Ru migration by the interstitial mechanism in GaN (P63mc) (wurtzite, charge +2) was studied in HSE06 (remark: At the highest saddle the closed shell isn't the lowest electronic state; If the spin changes on the way, to 2 unpaired electrons, the barrier in r2SCAN could be as low as 2.25 eV; If the spin changes on the way, to 2 unpaired electrons, the barrier in HSE06 could be as low as 2.46 eV), where its E_mig within the (0 0 1) plane equals 2.81 eV.
Within r2SCAN+U, a configurationally random alloy of LaTixY1−xO3 (x = 0.625) (Pnma, #62) is found to have a ΔH_f of -3.7 eV atom⁻¹.
The point defect Sc_Ca in α-calcium dihydride (in the growth that favours it most) was studied in r2SCAN with HSE06 band edges (remark: further charges may be stable), where its ΔE_f(q = +1) with the Fermi energy at the VBM equals -2.21 eV.
Within r2SCAN with HSE06 band edges, the point defect Sn_Bi in Bi12SnO20 (I23, #197) (in the growth that favours it most) is found to have a formation energy for E_F in the middle of the band gap of 1.24 eV.
Within r2SCAN, the (01-12) surface of Nb2Be17 (R-3m) (ending in 3 Be over 3 Be and NbBe3) is found to have an E_vac − E_F of 4.4 eV.
The (40-1) surface of Nb2Te3 (C2/m) (ending in Te over Nb, Te and Te) was studied in r2SCAN+rVV10, where its E_vac − E_F equals 4.7 eV.
Within DD-RSH-CAM, Cl vacancy in CuHgSCl (Pmma) (site 2e at 0.25 0 0.06) is found to have a (-/+) thermodynamic transition level above the valence band edge of 1.90 eV and a (-/+) thermodynamic transition level below the conduction band edge of 1.01 eV.
The point defect I_Te in BaPdTe (I4_1md, #109) was studied in r2SCAN+rVV10 with HSE06 band edges, where its (0/+) thermodynamic transition level above the valence band edge equals 1.07 eV and its (0/+) thermodynamic transition level below the conduction band edge equals 0.01 eV.